First-principles data

Within r²SCAN+rVV10, a B atom (bonded to 4 H and B, and to Ru of the surface) of intact adsorbed B2H6 on (0001) face of ruthenium with 25% of its hcp hollows filled by oxygen in a 2×2 superstructure (coverage 0.99 per nm²) (remark: at best metastable, as a reacted form is lower) is found to have a shortest B–H bond length of 1.18 angstrom, a largest bonded B–H distance of 1.33 angstrom, a bond length d(B-B) of 1.74 angstrom, a boron–ruthenium bond distance to the surface of 2.60 angstrom and a perpendicular height above the outermost heavy atom of the adsorbate-free substrate of 1.4 angstrom.
Within r²SCAN+rVV10, a B atom (in B2H6; bonded to 4 H) of reacted B2H6 (rearranged) on pristine p(2×2)-reconstructed Ge(100) with buckled dimers (coverage 0.78 per nm²) (remark: other products may be lower) is found to have a shortest B–H bond length of 1.19 angstrom, a largest bonded B–H distance of 1.32 angstrom and a perpendicular height above the outermost heavy atom of the adsorbate-free substrate of 1.9 angstrom.
A B atom (bonded to 4 H and B; one of 2 alike) of intact adsorbed B2H6 on hydroxylated m-HfO2(-111) with terminal and bridging OH coverages of 2.3 and 2.3 nm⁻² (coverage 0.76 per nm²) was studied in r²SCAN+rVV10 (remark: at best metastable, as a reacted form is lower), where its shortest B–H bond length equals 1.19 angstrom, its largest bonded B–H distance equals 1.33 angstrom, its bond length d(B-B) equals 1.73 angstrom and its perpendicular height above the outermost heavy atom of the adsorbate-free substrate equals 1.7 angstrom.
Within r²SCAN+rVV10, a B atom (bonded to 3 H, and to O of the surface) of intact adsorbed BH3 on amorphous Al2O3 surface with OH at an areal density of 7.2 nm⁻² (coverage 0.90 per nm²) (remark: one small patch, and a learned potential made the glass; the surface is metastable, as it has a lower form; a bond of the surface opens) is found to have a shortest B–H bond length of 1.21 angstrom, a largest bonded B–H distance of 1.23 angstrom, a boron–oxygen bond distance to the surface of 1.58 angstrom and a perpendicular height above the outermost heavy atom of the adsorbate-free substrate of -0.2 angstrom.
A B atom (bonded to 3 H, and to 2 Ru and Al of the surface) of intact adsorbed BH3 on bare, unpassivated (110) RuAl (coverage 1.00 per nm²) was studied in r²SCAN+rVV10 (remark: partly dissociated, with a bond stretched by over 18%), where its shortest B–H bond length equals 1.20 angstrom, its largest bonded B–H distance equals 1.42 angstrom, its closest B–Ru contact distance to the surface equals 2.15 angstrom, its longest B–Ru(surf) bond length equals 2.16 angstrom, its boron–aluminum bond distance to the surface equals 2.42 angstrom and its perpendicular height above the outermost heavy atom of the adsorbate-free substrate equals 1.6 angstrom.